Q: What does HSE06+D3(BJ) give for Nb5O2 (I4/mmm)?
A: The elastic constant C33 is 450.7 GPa, the elastic constant C44 is 45.33 GPa and the Poisson's ratio (Hill average) is 0.355.